Calculations on a Tc-for-Sn substitution in rutile O$_2$Sn (charge 0, spin 3/2, about D2h symmetry, nucleus: Sn with 6 O at 2.06 to 2.07 Å, 3.71 Å from the atom with the most spin, mean of 4 alike, the lower in isotropic coupling's size of 2 such) with DD-PBE0 on HSE06 geometries (remark: the isotropic part lacks core polarization) yield a Fermi contact term of the ¹¹⁹Sn hyperfine interaction of -28.9 MHz and an anisotropic part (A∥ − a)/2 of the ¹¹⁹Sn hyperfine interaction of -1.71 MHz.